Compound, Symmetry, System, Theory, Remark, Result
AlN (aluminum nitride), -, "Mg substitutional on Al paired with a C substitutional on N, charge 0, spin 1, about Cs symmetry, nucleus: Al with 3 N at 1.86 to 1.90 Å and 1 C at 1.95 Å, 1.95 Å from the atom with the most spin", HSE06 hybrid DFT, the ground state is unsure, e²qQ/h of ²⁷Al 3.94 MHz; asymmetry parameter of the electric-field-gradient (EFG) tensor 0.26; atomic spin population (Voronoi partitioning) 0.007 electrons; atomic s spin population ρ_s (PAW sphere) -0.005 electrons; p-projected spin magnetization within the atom's PAW sphere -0.008 electrons; atomic d spin population ρ_d (PAW sphere) 0.008 electrons
monoclinic ZrO2, P21/c, "Rh on Zr's site, charge -3", r2SCAN meta-GGA, -, QTAIM charge of a single Zr atom 4.1 Å away from the defect centre 2.63 e